{"formula": "CaHfN2", "sg": "P4/nmm, tetragonal", "xc": "optB88-vdW", "formation energy per atom [eV/atom]": -1.76}
{"formula": "LiH3S2", "sg": "C2/m, monoclinic", "xc": "RPA@r2SCAN", "formation energy per atom [eV/atom]": -0.53}
{"formula": "PbTaF6", "sg": "R-3, rhombohedral", "xc": "BEEF-vdW", "remark": "doubtful: it includes the strain energy of another functional's geometry", "formation energy per atom [eV/atom]": -2.86}
{"formula": "Ba8Ge2AsP", "sg": "I4/mmm, tetragonal", "xc": "HSE06 hybrid DFT", "formation energy per atom [eV/atom]": -0.76}
{"formula": "Si5GeP6", "sg": "Cm, monoclinic", "xc": "rVV10", "formation energy per atom [eV/atom]": -0.11}
{"formula": "KAlSi", "sg": "P-6m2", "xc": "HSE06 hybrid DFT", "remark": "doubtful: it includes the strain energy of another functional's geometry", "formation energy per atom [eV/atom]": -0.05}
{"formula": "Hg4S2SeTe", "sg": "P3m1, trigonal", "xc": "r2SCAN meta-GGA", "formation energy per atom [eV/atom]": -0.20}
{"formula": "HgZnTe2", "sg": "R3m, rhombohedral", "xc": "MS-B86bl", "formation energy per atom [eV/atom]": -0.31}